DFT results

## NaScTe2 in R-3m, rhombohedral
r2SCAN+rVV10 results
G-modulus: 24 GPa
E-modulus: 59 GPa

## CaP2O6N2H6 in P21/c
r2SCAN+rVV10 results
G-modulus: 29 GPa
E-modulus: 70 GPa

## LaBiMnO6 in P-31c, trigonal
DFT-r2SCAN results
G-modulus: 54 GPa
E-modulus: 143 GPa

## Lu2MgSiO6 in P21/c, monoclinic
DFT-r2SCAN results
G-modulus: 118 GPa
E-modulus: 295 GPa

## BaInGeF in P4/nmm, tetragonal
r2SCAN+rVV10 results
G-modulus: 24 GPa
E-modulus: 62 GPa

## HfZr2CTe in Cmcm
DFT-r2SCAN results
G-modulus: 76 GPa
E-modulus: 191 GPa

## Hf2Ta4C5 in R-3m, rhombohedral
DFT-r2SCAN results
G-modulus: 197 GPa
E-modulus: 481 GPa

## AcPt3 in Pm-3m
DFT-r2SCAN results
G-modulus: 41 GPa
E-modulus: 113 GPa

## Ti4VN5 in P63/mmc, hexagonal
DFT-r2SCAN results
G-modulus: 188 GPa
E-modulus: 460 GPa

## Na3Bi(BO3)2 in P21/c
DFT-r2SCAN results
G-modulus: 29 GPa
E-modulus: 74 GPa

## V3Ge5As in C2, monoclinic
DFT-r2SCAN results
G-modulus: 104 GPa
E-modulus: 249 GPa

## MgInI3 in Cmcm, orthorhombic
DFT-r2SCAN results
G-modulus: 10 GPa
E-modulus: 24 GPa